Simulation summary

Task: estimate the GGA-PBEsol result for MgSnF6 (space group P312).
Answer: E_form -2.89 eV atom⁻¹

Task: estimate the rVV10 result for Sr2N2H (space group C2/c) (remark: doubtful: it includes the strain energy of another functional's geometry).
Answer: E_form -0.65 eV atom⁻¹

Task: estimate the MACE-MPA-0 (machine-learned potential) result for SnZrCa2N4 (space group P2/m).
Answer: E_form -0.96 eV atom⁻¹

Q: What does PET-OMAD-S (machine-learned potential) give for ordered Cd0.8Mg0.2Se0.2Te0.8 (space group I-4m2)?
A: The E_form is -0.50 eV atom⁻¹.